WC run on MnCoPdNi (Pmm2) finished: DOS within ~0.2 eV of E_F = 0.789 states/eV per atom, average v_F = 2.855 10⁵ m/s, electron spin polarization in an energy window around E_F = -51.24 %, maximum local spin moment = 3.369 μB
GGA-PBE run on NiPdGe (Pmn2₁, orthorhombic) (remark: doubtful: it includes the strain energy of another functional's geometry) finished: E_form = -0.32 eV per atom
GGA-PBE run on GeSi₂O₆ (C222, orthorhombic), (001)-plane biaxial strain: +1.5% (remark: doubtful) finished: harmonic average of the effective mass of holes over crystal directions = 2.657 m_0
GGA-PBEsol run on FeNiGe2 (Pmc21) finished: magnetization M = 0.30 Bohr magnetons per atom
GGA-PBE run on Ge₂SiN₄ (Cc, monoclinic), (010)-plane biaxial strain: -4.5% finished: calculated smallest direct gap = 2.784 eV
GGA-PBE run on PbRuO3 (Pm-3m) finished: E_form = -0.90 eV per atom
GGA-PBE run on high quartz (SiO₂), (112̄0)-plane biaxial strain: +1.6% finished: average in-plane stress (tensile positive) = 3.344 GPa
GGA-PBEsol run on CrCl₃, nanosheet, biaxial strain ε_∥ = +1% finished: mean distance to the closest neighbouring atom = 2.330 Å, thickness between the outermost atoms = 2.624 Å, shortest Cr–neighbor distance in the first coordination shell = 2.330 Å, largest Cr–ligand distance in the first coordination shell = 2.330 Å
r²SCAN run on ordered Ge₀.₂₅Si₀.₇₅ (P3m1, trigonal) finished: volume = 20.8 Å³/atom
GGA-PBE run on TiO₂ (P3₁21, trigonal) finished: electron effective mass m* = 1.19 m_0 [measured: TiO2 (anatase, I41/amd): electron mass = 1 m_e (approximate)]
GGA-PBE run on PbGeSi₄N₈ (R3m, rhombohedral) finished: harmonic average of the effective mass of holes over crystal directions = 1.003 m_0
r2SCAN+D3(BJ) run on beta-SiBr₄, (100)-plane biaxial strain: +0.5% finished: largest Si–ligand distance in the first coordination shell = 2.196 Å, perpendicular strain ε_⊥ along the (100) normal = -0.291 %
GGA-PBEsol run on Hf3NbO8 (Amm2) finished: volume = 10.7 Å³/atom
GGA-PBE run on MgGeO₃ (Cm, monoclinic), sheared by +1.5% between the [010] and [100] axes finished: mean distance to the closest neighbouring atom = 1.846 Å, shortest O–neighbor distance in the first coordination shell = 1.733 Å, largest O–ligand distance in the first coordination shell = 2.198 Å
MACE-MPA-0 (machine-learned potential) run on K4BiNbCl12 (R-3m) finished: volume = 33.7 Å³/atom
GGA-PBE run on SnTiSr₂O₆ (I4/m, tetragonal), uniaxial [110] strain of +3%, laterally clamped finished: E_strain = 8.446 meV per atom, uniaxial stress (tension positive) = 6.986 GPa